Co2Pt2Cu5 (No. 44) was studied in r²SCAN, where its mean Pt–neighbor distance (12 nearest neighbors) equals 2.623 Å. Within GGA-PBEsol, MnAg4Pt4 (No. 8) is found to have a mean Pt–neighbor distance (12 nearest neighbors) of 2.795 Å and a mean Ag–neighbor distance (12 nearest neighbors) of 2.805 Å. Within r²SCAN, V3RhPt4 (No. 38) is found to have a mean Pt–neighbor distance (12 nearest neighbors) of 2.720 Å. AgRh3Ni4Pt (No. 8) was studied in r²SCAN, where its mean Pt–neighbor distance (12 nearest neighbors) equals 2.653 Å and its mean Ni–neighbor distance (12 nearest neighbors) equals 2.642 Å. Pd4PtAg3 (No. 6) was studied in r²SCAN, where its mean Pt–neighbor distance (12 nearest neighbors) equals 2.803 Å and its mean Pd–neighbor distance (12 nearest neighbors) equals 2.809 Å. Within GGA-PBEsol, IrNi5PtAg (No. 24) is found to have a mean Pt–neighbor distance (12 nearest neighbors) of 2.601 Å. Co2Pt2Ni5 (No. 12) was studied in r²SCAN, where its mean Pt–neighbor distance (12 nearest neighbors) equals 2.580 Å. PdPtNi3 (No. 6) was studied in r²SCAN, where its mean Pt–neighbor distance (12 nearest neighbors) equals 2.677 Å and its mean Pd–neighbor distance (12 nearest neighbors) equals 2.645 Å. Fe5CoPtNi5 (No. 8) was studied in GGA-PBEsol, where its mean Pt–neighbor distance (12 nearest neighbors) equals 2.553 Å and its mean Co–neighbor distance (12 nearest neighbors) equals 2.518 Å.